According to HSEsol, the (10-10) surface plane of trigonal MgZn$_2$F$_6$ (#162) (thickness t = 17.7 Å) has an IP of 9.29 eV.